HSE predicts that Ge<sub>2</sub>N<sub>2</sub>O in Cmc2<sub>1</sub>, No. 36 (+1.5% uniaxial strain along [100]) has a computed smallest valence-to-conduction band gap at the same k-point of 4.467 eV, a ΔE vs. the undeformed cell of 1.632 meV per atom and a uniaxial stress σ (positive in tension) of 2.686 GPa.
r2SCAN+rVV10 gives GaInCr<sub>4</sub> in P4/nmm, No. 129 (remark: doubtful) a magnetic moment per atom of 0.0 μB/atom.
GGA-PBEsol predicts that Rb<sub>2</sub>Sn<sub>2</sub>AsBi in P3m1, No. 156 (remark: doubtful: the gap is so narrow that the bands may be crossed or inverted) has a computed smallest valence-to-conduction band gap at the same k-point of 0.108 eV.
r2SCAN+D3(BJ) gives Pt<sub>2</sub>HfSe<sub>4</sub>Te<sub>2</sub> in Cm, No. 8 (-1% biaxial strain in the (001) plane) a cell length a of 18.90 Å, a b-axis length of 3.766 Å, a lattice parameter c of 6.116 Å, a calculated density of 8.696 g cm⁻³, a mean nearest-neighbour distance of 2.574 Å and a minimum distance from Te to its nearest neighbors of 2.620 Å.
r²SCAN predicts that Zr4AgIn3 in P4/mmm has a DOS within ~0.2 eV of E<sub>F</sub> of 0.635 states/eV per atom, a G<sub>H</sub> of 48.52 GPa, a Young's modulus (Voigt–Reuss–Hill average) of 125.8 GPa, an elastic modulus C<sub>11</sub> of 153.7 GPa, an elastic modulus C<sub>12</sub> of 70.06 GPa and an elastic modulus C<sub>13</sub> of 83.56 GPa.
DFT-LDA predicts that AuAgBa<sub>2</sub>Te<sub>2</sub>F<sub>2</sub> in P-4m2, No. 115 has an average volume per atom of 23 Å^3/atom.
r2SCAN+rVV10 predicts that Sb<sub>4</sub>S<sub>3</sub> in R-3m, No. 166 (+2% biaxial strain in the (0001) plane) has a computed bandgap energy of 0.0 eV.
DFT-LDA predicts that rock-salt HgS has a B<sub>0</sub> of 92 GPa. As measured, HgS (phase not stated) has a bulk modulus of 68.6 GPa.